Calculated properties

r2SCAN run on Co4Cu (space group R-3m), (0001) surface, 10.1 Å film finished: work function = 5.06 eV
Stillinger-Weber (force field) run on Zn4STe2Se (space group Pm) finished: transverse speed of sound in a polycrystal = 2.486 km/s, elastic Debye temperature = 284.0 K
MACE-MPA-0 (machine-learned potential) run on NbMoW2 (space group Imm2) finished: volume = 16.4 Å³/atom
HSE06 run on YbAl2Si2 (space group P-3m1) finished: computed band gap = 0.00 eV
r2SCAN run on LiMnO2 (space group Fddd), neutral O vacancy, 32-atom cell, from the pure elements finished: formation energy = 4.31 eV
HSE12s run on CoPt2Ni3 (space group P-3m1), (10-10) surface, 6.8 Å film finished: computed band gap = 0.00 eV
r²SCAN+SOC run on WPt5Cu4 (101) (space group P4/mmm), 10.9 Å thick finished: work function = 5.00 eV
LDA run on TiSnSSe3, free-standing 2D crystal finished: density of states within about 0.4 eV of the Fermi level = 0.300 states/eV per atom
r2SCAN run on In5GaAsPSb4 (space group Cm) finished: formation energy = -0.25 eV/atom
HSE06 run on Ga6P4SbAs (space group C222), neutral antisite phosphorus on the gallium sublattice (next to 4 P), 48-site supercell finished: computed widest gap near the Fermi level = 0.606 eV, computed gap between filled and empty levels = 0.606 eV
SevenNet-l3i5 (machine-learned potential) run on Ga4AlN2AsP2 (space group Pm) finished: volume = 17.5 Å³/atom
rev-vdW-DF2 run on W2S3Se (space group P21/m), free-standing 2D crystal, layer count 2 finished: electron affinity = 3.87 eV
PBEsol run on Zr5TaSb2 (space group C2/c), P substituting for Sb, 1 in 8 finished: density of states within about 0.4 eV of the Fermi level = 0.830 states/eV per atom
r2SCAN run on Sn3Si11 (space group I-4m2), neutral silicon vacancy (site 6 of 6), 28-atom supercell, Sn-rich conditions finished: formation energy = 3.81 eV
PBEsol run on Nb4Pd8TlInGa2 (space group Fmmm) finished: bulk modulus = 176 GPa
r²SCAN+rVV10 run on VW3Co4Ge4 (space group Pm) finished: volume = 12.9 Å³/atom